compound	space group	method	electron density-of-states effective mass [mₑ]	effective density of states for electrons at T = 300 K [per cm³]	energy of the next same-spin conduction band above the lowest conduction band [eV]	hole mass [mₑ]	hole DOS mass m$_{dh}$ [mₑ]	300 K effective density of valence-band states N$_{V}$ [per cm³]
MnGaBr$_{2}$F	P4/mmm	r²SCAN+U	0.30	4.1e+18	1.18	0.59	0.55	1e+19
Bi$_{4}$MnTe$_{7}$	C2/m	r²SCAN+rVV10	1.0	2.6e+19	0.00	1.1	3.4	1.6e+20